With HSE06, we obtain for W on Hf's site next to a vacancy of O in HfZrO4 [Pc] (polar orthorhombic phase, Hf and Zr in alternate (001) planes, charge +3, spin 1/2, on the O site with 2 Hf and 2 Zr at a mean 2.19 Å, about C1 symmetry, nucleus: O with 1 W at 1.96 Å, 1 Hf at 2.07 Å and 1 Zr at 2.23 Å, 1.96 Å from the atom with the most spin) a ¹⁷O principal hyperfine coupling constant (smallest in magnitude) of 6.68 MHz, a principal component of A(¹⁷O) with the second-largest magnitude of 8.20 MHz, a largest-magnitude principal value of the ¹⁷O hyperfine tensor of -8.60 MHz and a core spin-polarisation contribution to A_iso(¹⁷O) of 1.95 MHz. Calculations on the Y_Al–O_i complex in sapphire (Al2O3) (charge -1, spin 1/2, about C1 symmetry, nucleus: O with 2 Al at 1.85 Å, 1 O at 1.86 Å and 1 Y at 2.18 Å, part of the defect, 1.86 Å from the atom with the most spin) with HSE06 (remark: this charge is never the stable one) yield a ¹⁷O principal hyperfine coupling constant (smallest in magnitude) of -28.7 MHz, a principal component of A(¹⁷O) with the second-largest magnitude of -29.2 MHz, a largest-magnitude principal value of the ¹⁷O hyperfine tensor of -256 MHz and a core spin-polarisation contribution to A_iso(¹⁷O) of 63.2 MHz. With HSE06, we obtain for Os_Ti in rutile TiO2 (charge 0, spin 1, about D2h symmetry, nucleus: O with 3 Ti at 1.94 to 1.98 Å, 4.59 Å from the atom with the most spin, mean of 8 alike) a ¹⁷O principal hyperfine coupling constant (smallest in magnitude) of 0.09 MHz, a principal component of A(¹⁷O) with the second-largest magnitude of 0.14 MHz, a largest-magnitude principal value of the ¹⁷O hyperfine tensor of -0.58 MHz and a core spin-polarisation contribution to A_iso(¹⁷O) of 0.13 MHz. Calculations on Co_Zr in monoclinic ZrO2 (charge -1, spin 2, about C1 symmetry, nucleus: O with 1 Co at 2.11 Å and 3 Zr at 2.15 to 2.27 Å, 2.11 Å from the atom with the most spin) with HSE06 yield a ¹⁷O principal hyperfine coupling constant (smallest in magnitude) of -6.41 MHz, a principal component of A(¹⁷O) with the second-largest magnitude of -7.73 MHz, a largest-magnitude principal value of the ¹⁷O hyperfine tensor of -18.6 MHz and a core spin-polarisation contribution to A_iso(¹⁷O) of 3.45 MHz. With HSE06, we obtain for the Sn_Hf–Ti_Hf complex in baddeleyite-type HfO2 (charge +1, spin 1/2, about C1 symmetry, nucleus: O with 3 Hf at 2.03 to 2.15 Å, 2.72 Å from the atom with the most spin) a ¹⁷O principal hyperfine coupling constant (smallest in magnitude) of -0.08 MHz, a principal component of A(¹⁷O) with the second-largest magnitude of 0.11 MHz, a largest-magnitude principal value of the ¹⁷O hyperfine tensor of -20.7 MHz and a core spin-polarisation contribution to A_iso(¹⁷O) of 5.70 MHz. Calculations on the Ca_Ga–Cl_O complex in monoclinic Ga2O3 (charge +2, spin 1, on the Ga site with 4 O at a mean 1.84 Å and the O site with 3 Ga at a mean 1.91 Å, about C1 symmetry, nucleus: O with 2 Ga at 1.85 to 1.90 Å and 1 Ca at 2.15 Å, 3.83 Å from the atom with the most spin) with HSE06 yield a ¹⁷O principal hyperfine coupling constant (smallest in magnitude) of -5.75 MHz, a principal component of A(¹⁷O) with the second-largest magnitude of -6.08 MHz, a largest-magnitude principal value of the ¹⁷O hyperfine tensor of -113 MHz and a core spin-polarisation contribution to A_iso(¹⁷O) of 30.0 MHz. With HSE06, we obtain for Na on Mg's site next to a vacancy of O in MgO [Fm-3m] (charge 0, spin 1/2, about C4v symmetry, nucleus: O with 6 Mg at 2.09 to 2.11 Å, 4.66 Å from the atom with the most spin, mean of 4 alike) a ¹⁷O principal hyperfine coupling constant (smallest in magnitude) of -1.11 MHz, a principal component of A(¹⁷O) with the second-largest magnitude of -1.13 MHz, a largest-magnitude principal value of the ¹⁷O hyperfine tensor of -1.55 MHz and a core spin-polarisation contribution to A_iso(¹⁷O) of 0.05 MHz. With HSE06, we obtain for the La_Zr–Va_O complex in zircon-type ZrSiO4 (charge +2, spin 1/2, about C1 symmetry, nucleus: O with 1 Si at 1.60 Å, 1 Zr at 2.15 Å and 1 La at 2.44 Å, 2.43 Å from the atom with the most spin) (remark: the defect's images may have set the spin's place) a ¹⁷O principal hyperfine coupling constant (smallest in magnitude) of 10.2 MHz, a principal component of A(¹⁷O) with the second-largest magnitude of 10.5 MHz, a largest-magnitude principal value of the ¹⁷O hyperfine tensor of -37.0 MHz and a core spin-polarisation contribution to A_iso(¹⁷O) of 13.2 MHz.